Simulation summary

Compound & Symmetry & Method & Result \\
\hline
SnTeSe4 & C2/m & r²SCAN+rVV10 & average phonon frequency of the Sn atoms 123 cm-1; average phonon frequency of the Te atoms 112 cm-1; average phonon frequency of the Se atoms 128 cm-1 \\
Ba$_2$VSe$_4$ & P2$_1$/m & r²SCAN+rVV10 & average phonon frequency of the Ba atoms 77 cm-1; average phonon frequency of the V atoms 272 cm-1; average phonon frequency of the Se atoms 121 cm-1 \\
CoFeTa$_4$O$_{12}$ & Cmmm & r²SCAN+U & average phonon frequency of the Co atoms 194 cm-1; average phonon frequency of the Fe atoms 195 cm-1; average phonon frequency of the Ta atoms 167 cm-1; average phonon frequency of the O atoms 452 cm-1 \\
pyrite-type RuSe$_2$ & - & r²SCAN & average phonon frequency of the Ru atoms 206 cm-1; average phonon frequency of the Se atoms 206 cm-1 \\
hexagonal delafossite YCuO$_2$ & - & r²SCAN & average phonon frequency of the Y atoms 181 cm-1; average phonon frequency of the Cu atoms 160 cm-1; average phonon frequency of the O atoms 435 cm-1 \\
Ba3MgPt2O9 & P63/mmc & r²SCAN & average phonon frequency of the Ba atoms 94 cm-1; average phonon frequency of the Mg atoms 298 cm-1; average phonon frequency of the Pt atoms 193 cm-1; average phonon frequency of the O atoms 387 cm-1 \\
Ge2S3 & Pnma & r²SCAN+rVV10 & average phonon frequency of the Ge atoms 154 cm-1; average phonon frequency of the S atoms 249 cm-1 \\
SrTiIrO$_6$ & P312 & r²SCAN & average phonon frequency of the Sr atoms 122 cm-1; average phonon frequency of the Ti atoms 257 cm-1; average phonon frequency of the Ir atoms 186 cm-1; average phonon frequency of the O atoms 435 cm-1 \\
ZnMn$_2$GaO$_6$ & P1 & r²SCAN+U & average phonon wavenumber 373 cm-1; θ$_D$ (from mean phonon frequency) 716 K; max. phononic bandgap width 0 cm-1; ZPE 69.4 meV atom⁻¹; heat capacity per unit mass at constant volume and 298 K 0.551 kJ/(kg K) \\
V$_4$Co$_5$Sb$_5$ & I$\bar{4}$ & r²SCAN & average phonon frequency of the V atoms 241 cm-1; average phonon frequency of the Co atoms 242 cm-1; average phonon frequency of the Sb atoms 160 cm-1 \\
GaC$_4$N$_2$H$_4$Cl$_3$ & C2/c & r²SCAN+rVV10 & average phonon frequency of the Ga atoms 193 cm-1; average phonon frequency of the C atoms 860 cm-1; average phonon frequency of the N atoms 747 cm-1; average phonon frequency of the H atoms 1683 cm-1; average phonon frequency of the Cl atoms 171 cm-1 \\
Ba$_4$Y$_2$Cu$_6$O$_{13}$ & Pmmm & r²SCAN & average phonon frequency of the Ba atoms 104 cm-1; average phonon frequency of the Y atoms 169 cm-1; average phonon frequency of the Cu atoms 213 cm-1; average phonon frequency of the O atoms 356 cm-1 \\
FeSi-type CrSi & - & r²SCAN & average phonon frequency of the Cr atoms 256 cm-1; average phonon frequency of the Si atoms 299 cm-1 \\
V$_2$O$_5$ & Cc & r²SCAN & average phonon frequency of the V atoms 373 cm-1; average phonon frequency of the O atoms 429 cm-1 \\
Ca2Mn(PO4)2·2H2O & P-1 & r²SCAN+U & average phonon frequency of the Ca atoms 211 cm-1; average phonon frequency of the Mn atoms 180 cm-1; average phonon frequency of the H atoms 1680 cm-1; average phonon frequency of the P atoms 637 cm-1; average phonon frequency of the O atoms 485 cm-1 \\
RhSiTe$_3$ & R$\bar{3}$ & r²SCAN+rVV10 & average phonon frequency of the Rh atoms 171 cm-1; average phonon frequency of the Si atoms 330 cm-1; average phonon frequency of the Te atoms 120 cm-1 \\
NaSr3PdO6 & R-3c & r²SCAN & average phonon frequency of the Na atoms 225 cm-1; average phonon frequency of the Sr atoms 139 cm-1; average phonon frequency of the Pd atoms 255 cm-1; average phonon frequency of the O atoms 369 cm-1 \\
TbCo2B2 & I4/mmm & r²SCAN & average phonon frequency of the Tb atoms 112 cm-1; average phonon frequency of the Co atoms 273 cm-1; average phonon frequency of the B atoms 530 cm-1 \\
Cu$_3$ScS$_3$ & R$\bar{3}$ & r²SCAN & average phonon frequency of the Cu atoms 110 cm-1; average phonon frequency of the Sc atoms 182 cm-1; average phonon frequency of the S atoms 259 cm-1 \\
FeNi$_8$ & I4/mmm & r²SCAN & average phonon frequency of the Fe atoms 220 cm-1; average phonon frequency of the Ni atoms 213 cm-1 \\
SrAu$_2$Te$_2$ & P$\bar{3}$m1 & r²SCAN+rVV10 & average phonon wavenumber 88 cm-1; θ$_D$ (from mean phonon frequency) 168 K; max. phononic bandgap width 0 cm-1; ZPE 16.3 meV atom⁻¹; heat capacity per unit mass at constant volume and 298 K 0.166 kJ/(kg K) \\
CuAsTe & Pnma & r²SCAN & average phonon wavenumber 138 cm-1; θ$_D$ (from mean phonon frequency) 264 K; max. phononic bandgap width 0 cm-1; ZPE 25.6 meV atom⁻¹; heat capacity per unit mass at constant volume and 298 K 0.269 kJ/(kg K) \\
Ca$_5$Ge$_2$P$_6$ & Pbam & r²SCAN & average phonon frequency of the Ca atoms 173 cm-1; average phonon frequency of the Ge atoms 174 cm-1; average phonon frequency of the P atoms 238 cm-1 \\
CaCrP2O7 & P-1 & r²SCAN+U & average phonon frequency of the Ca atoms 208 cm-1; average phonon frequency of the Cr atoms 221 cm-1; average phonon frequency of the P atoms 644 cm-1; average phonon frequency of the O atoms 519 cm-1 \\